According to transition-state theory on r²SCAN+rVV10, the reaction [C4H7O2]* + MoCl5 → Cl* + [C4H7O2]MoCl4* at a full inhibitor layer of butanoic acid (bound by nPrCOOH + OH* → C4H7O2* + H2O; 4.5 per nm²), less one molecule per cell, on OH-terminated amorphous Al2O3 (7.2 OH nm⁻²) (1.11 nm² surface unit cell, gas-phase pressure of 10 Pa) (remark: not checked against measurements; an unconfirmed saddle; one patch of a glass that a learned potential made; the product can fall back, so it assumes a further step that takes 1 s; the reference layer relaxed to a lower form; the slab has a lower form; with estimated vibrations) has a lg(r_net / s⁻¹) per site, competing pathways excluded, T = 250 °C of -16.0, a lg(r_net / s⁻¹) per site, competing pathways excluded, T = 400 °C of -14.7 and a lg(r_net / s⁻¹) per site, competing pathways excluded, T = 550 °C of -14.5.

At the transition-state theory on ωB97M-V//r²SCAN+rVV10 level, the reaction Mo(C6H6)(C6H6·H)* + H2 → MoH(C6H6)(C6H6·H)* + H* (with that H on an atom that held the fragment, and then MoC12H14 leaves to the gas) on amorphous SiO2 with 4.1 OH per nm², carrying the product of O-H* + Mo(C6H6)2 → O-Mo(C6H6)(C6H6·H)* (1.45 nm² surface unit cell, gas-phase pressure of 10 Pa) (remark: not checked against measurements; a lower path may exist; an upper limit; one patch of a glass that a learned potential made; the precursor's own reaction is doubtful; the slab has a lower form; with estimated vibrations) shows a lg(r_net / s⁻¹) per site, competing pathways excluded, T = 150 °C of -6.3, a lg(r_net / s⁻¹) per site, competing pathways excluded, T = 250 °C of -3.5, a lg(r_net / s⁻¹) per site, competing pathways excluded, T = 350 °C of -1.9 and a lg(r_net / s⁻¹) per site, competing pathways excluded, T = 450 °C of -1.0.

At the transition-state theory on ωB97M-V//r²SCAN+rVV10 level, the reaction N-H* + Hf(NMe2)4 → N-Hf(NMe2)3* + HNMe2 (Hf(NMe2)4 = tetrakis(dimethylamido)hafnium) at a full inhibitor layer of bis(dimethylamino)dimethylsilane (bound by SiMe2(NMe2)2 + H* → SiC4H12N* + C2H7N; 2.0 per nm²), less one molecule per cell, on β-phase Si3N4(0001) covered by 6.0 OH and 6.0 NH per nm² (1.50 nm² surface unit cell, gas-phase pressure of 10 Pa) (remark: not checked against measurements; an unconfirmed saddle; other bonds change too; the slab has a lower form; with estimated vibrations) shows a lg(r_net / s⁻¹) per site, competing pathways excluded, T = 150 °C of -11.4, a lg(r_net / s⁻¹) per site, competing pathways excluded, T = 250 °C of -9.7 and a lg(r_net / s⁻¹) per site, competing pathways excluded, T = 350 °C of -8.6.

According to transition-state theory on r²SCAN+rVV10, the reaction O-H* + Hf(NMe2)4 → O-Hf(NMe2)3* + HNMe2 (Hf(NMe2)4 = tetrakis(dimethylamido)hafnium) at a full inhibitor layer of hexanethiol (bound by HexSH + OH* → C6H13S* + H2O; 4.2 per nm²), less one molecule per cell, on OH-terminated amorphous HfO2 (6.7 OH nm⁻²) (1.19 nm² surface unit cell, gas-phase pressure of 10 Pa) (remark: not checked against measurements; an unconfirmed saddle; one patch of a glass that a learned potential made; the separated products may be too high; with estimated vibrations) has a lg(r_net / s⁻¹) per site, competing pathways excluded, T = 150 °C of -13.3, a lg(r_net / s⁻¹) per site, competing pathways excluded, T = 250 °C of -12.2 and a lg(r_net / s⁻¹) per site, competing pathways excluded, T = 350 °C of -11.4.

At the transition-state theory on rev-vdW-DF2//r²SCAN+rVV10 level, the reaction [C2H3O2]* + HfCpCl3 → Cl* + [C2H3O2]Hf(C5H5)Cl2* (HfCpCl3 = trichloro(cyclopentadienyl)hafnium) at a full inhibitor layer of acetic acid (bound by AcOH → C2H3O2* + ½ H2; 7.6 per nm²), less one molecule per cell, on bare (0001) face of ruthenium (1.57 nm² surface unit cell, gas-phase pressure of 10 Pa) (remark: not checked against measurements; with estimated vibrations) shows a lg(r_net / s⁻¹) per site, competing pathways excluded, T = 150 °C of -10.7, a lg(r_net / s⁻¹) per site, competing pathways excluded, T = 250 °C of -9.1 and a lg(r_net / s⁻¹) per site, competing pathways excluded, T = 350 °C of -8.0.

According to transition-state theory on optB88-vdW//r²SCAN+rVV10, the reaction Mo(PhEt)2 → Mo(PhEt)* + PhEt* (Mo(PhEt)2 = bis(ethylbenzene)molybdenum) at a full inhibitor layer of pyridine (bound by pyridine → C5H4N* + ½ H2; 4.5 per nm²) on clean (100) surface of TiN (1.78 nm² surface unit cell, gas-phase pressure of 10 Pa) (remark: not checked against measurements; a structure isn't fully relaxed; from a constrained structure, not a true saddle; its electronic state is in doubt; the final products' energy is unknown; with estimated vibrations) has a lg(r_net / s⁻¹) per site, competing pathways excluded, T = 150 °C of -93.7, a lg(r_net / s⁻¹) per site, competing pathways excluded, T = 250 °C of -76.2 and a lg(r_net / s⁻¹) per site, competing pathways excluded, T = 350 °C of -64.2.

According to transition-state theory on rev-vdW-DF2//r²SCAN+rVV10, the reaction [C2H5S]* + Mo(CO)6 → [C2H5S]Mo(CO)5* + CO at a full inhibitor layer of ethanethiol (bound by EtSH → C2H5S* + ½ H2; 6.1 per nm²), less one molecule per cell, on bare (110) face of tungsten (1.48 nm² surface unit cell, gas-phase pressure of 10 Pa) (remark: not checked against measurements; an unconfirmed saddle; other bonds change too; with estimated vibrations) has a lg(r_net / s⁻¹) per site, competing pathways excluded, T = 150 °C of -8.4, a lg(r_net / s⁻¹) per site, competing pathways excluded, T = 250 °C of -7.3 and a lg(r_net / s⁻¹) per site, competing pathways excluded, T = 350 °C of -6.5.

At the transition-state theory on r²SCAN+rVV10 level, the reaction MoO2(acac)2 → C10H13MoO6* + H* (by C-H scission; MoO2(acac)2 = bis(acetylacetonato)dioxomolybdenum) at a full inhibitor layer of bis(dimethylamino)dimethylsilane (bound by SiMe2(NMe2)2 → SiC6H17N2* + ½ H2; 2.0 per nm²) on bare (110) face of molybdenum (1.54 nm² surface unit cell, gas-phase pressure of 10 Pa) (remark: not checked against measurements; a product has no bond to the surface, and might desorb; assumes that the H is carried off; the adsorbed precursor is ionized, so this holds only at about one per cell; the inhibitors move aside, over an unknown barrier; with estimated vibrations) shows a lg(r_net / s⁻¹) per site, competing pathways excluded, T = 150 °C of -1.4, a lg(r_net / s⁻¹) per site, competing pathways excluded, T = 250 °C of -2.1 and a lg(r_net / s⁻¹) per site, competing pathways excluded, T = 350 °C of -2.6.

According to transition-state theory on rev-vdW-DF2//r²SCAN+rVV10, the reaction C3H7Cl2Si* + H2 → C3H8Cl2Si + H* at a full inhibitor layer of trichloro(propyl)silane (bound by Si(nPr)Cl3 → SiC3H7Cl2* + Cl*; 2.0 per nm²) on bare (111) face of copper (1.48 nm² surface unit cell, gas-phase pressure of 10 Pa) (remark: r2SCAN+rVV10 missed its lab check on layers' densities and losses) has a lg(r_net / s⁻¹) per site, competing pathways excluded, T = 150 °C of -4.8, a lg(r_net / s⁻¹) per site, competing pathways excluded, T = 250 °C of -3.4, a lg(r_net / s⁻¹) per site, competing pathways excluded, T = 350 °C of -2.4 and a lg(r_net / s⁻¹) per site, competing pathways excluded, T = 450 °C of -1.6.